{"formula": "TaCr2B6", "sg": "P6/mmm", "xc": "r²SCAN", "minimum B–B interatomic distance [Å]": 1.70, "first-neighbor distance r(Cr–B) [Å]": 2.35, "first-neighbor distance r(Ta–B) [Å]": 2.38}
{"formula": "SrY5Zn6", "sg": "Cmmm", "xc": "r²SCAN", "first-neighbor distance r(Y–Zn) [Å]": 3.01, "first-neighbor distance r(Sr–Zn) [Å]": 3.21}
{"formula": "Y3Ga5TiO14", "sg": "P321", "xc": "r²SCAN", "first-neighbor distance r(Ga–O) [Å]": 1.80, "first-neighbor distance r(Ti–O) [Å]": 1.97, "first-neighbor distance r(Y–O) [Å]": 2.26}
{"formula": "RbVO2(SO4)", "sg": "P212121", "xc": "r²SCAN", "first-neighbor distance r(S–O) [Å]": 1.44, "first-neighbor distance r(V–O) [Å]": 1.59, "first-neighbor distance r(Rb–O) [Å]": 2.86}
{"formula": "Ca4LaY3Se8", "sg": "R-3m", "xc": "r2SCAN+rVV10", "first-neighbor distance r(Ca–Se) [Å]": 2.87, "first-neighbor distance r(Y–Se) [Å]": 2.91, "first-neighbor distance r(La–Se) [Å]": 2.99}
{"formula": "Na2CuMgCl5", "sg": "Cmc21", "xc": "r²SCAN", "first-neighbor distance r(Cu–Cl) [Å]": 2.22, "first-neighbor distance r(Mg–Cl) [Å]": 2.46, "first-neighbor distance r(Na–Cl) [Å]": 2.78}
{"formula": "Rb6OSe2", "sg": "P-3m1", "xc": "r2SCAN+rVV10", "first-neighbor distance r(Rb–O) [Å]": 2.68, "first-neighbor distance r(Rb–Se) [Å]": 3.50}
{"formula": "Na3AuH4", "sg": "Pmn2_1", "xc": "r²SCAN", "first-neighbor distance r(Au–H) [Å]": 1.72, "first-neighbor distance r(Na–H) [Å]": 2.19}
{"formula": "TlAcSeS", "sg": "R3m", "xc": "r2SCAN+rVV10", "first-neighbor distance r(Ac–S) [Å]": 2.97, "first-neighbor distance r(Ac–Se) [Å]": 3.13, "first-neighbor distance r(Tl–Se) [Å]": 3.29}
{"formula": "Rb3Ce3MgS8", "sg": "R-3m", "xc": "r2SCAN+rVV10", "first-neighbor distance r(Mg–S) [Å]": 2.70, "first-neighbor distance r(Ce–S) [Å]": 2.75, "first-neighbor distance r(Rb–S) [Å]": 3.30}
{"formula": "Rb2Mg3ScF12", "sg": "R-3m", "xc": "r²SCAN", "first-neighbor distance r(Mg–F) [Å]": 1.95, "first-neighbor distance r(Sc–F) [Å]": 2.01, "first-neighbor distance r(Rb–F) [Å]": 3.13}
{"formula": "V4FeGe3", "sg": "I4/mcm", "xc": "r²SCAN", "minimum Fe–Fe interatomic distance [Å]": 2.40, "minimum Ge–Ge interatomic distance [Å]": 2.40, "first-neighbor distance r(Fe–Ge) [Å]": 2.50, "first-neighbor distance r(V–Ge) [Å]": 2.56}
{"formula": "Ni8Ir2Ga", "sg": "C2/m", "xc": "r²SCAN", "minimum Ni–Ni interatomic distance [Å]": 2.46, "first-neighbor distance r(Ni–Ir) [Å]": 2.48, "first-neighbor distance r(Ni–Ga) [Å]": 2.51}
{"formula": "C8H22CeCl3O3", "sg": "P-1", "xc": "r2SCAN+rVV10", "first-neighbor distance r(H–O) [Å]": 0.98, "first-neighbor distance r(H–C) [Å]": 1.09, "first-neighbor distance r(H–Cl) [Å]": 2.09, "first-neighbor distance r(Ce–O) [Å]": 2.45}
{"formula": "Cs3Li2PuCl9", "sg": "P-3m1", "xc": "r2SCAN+rVV10", "first-neighbor distance r(Li–Cl) [Å]": 2.32, "first-neighbor distance r(Pu–Cl) [Å]": 2.59, "first-neighbor distance r(Cs–Cl) [Å]": 3.52}
{"formula": "La2Ti3O9", "sg": "P6_3/m", "xc": "r²SCAN", "first-neighbor distance r(Ti–O) [Å]": 1.79, "first-neighbor distance r(La–O) [Å]": 2.39}